| formula | symmetry | case | functional | calculated direct gap E_g,dir [eV] |
|---|---|---|---|---|
| C6H8O2 | C2/c | at p = 4 GPa | HSE06+D3(BJ) | 3.437 |
| La2Se2HF | P-6m2 | - | r²SCAN | 2.467 |